Simulation summary

KTe2Ti (R3m), lattice fixed to that of KZrTe2
functional: HSE
largest spin moment on one atom: 0.991 μB

MnS (P4_2/mnm), 10 GPa
functional: r²SCAN
largest spin moment on one atom: 3.426 μB
measured: MnS (α, Fm-3m) at ambient pressure: ordered moment = 5 μB (for Mn, low temperature, neutron diffraction)

Fe2O9Sr3Ti (P4/mmm), +1.6% axial strain in the [110] direction
functional: HSE
largest spin moment on one atom: 3.700 μB

CuGd2O4 (I4/mmm), 4 GPa
functional: HSE
largest spin moment on one atom: 6.840 μB